With HSE06, we obtain for Ag replacing Si in 4H-SiC (4H polytype, charge -2, spin 1/2, on the hexagonal site of Si, about C1 symmetry, nucleus: Si with 4 C at 1.84 to 1.90 Å, 1.84 Å from the atom with the most spin) (remark: rough, as it's sensitive to the k-mesh; the isotropic part lacks core polarization) a ²⁹Si HFC A_xx (principal value of smallest magnitude) of 20.6 MHz, an intermediate-magnitude principal value of the ²⁹Si hyperfine tensor of 22.5 MHz and a ²⁹Si principal hyperfine coupling constant of largest magnitude of 23.1 MHz.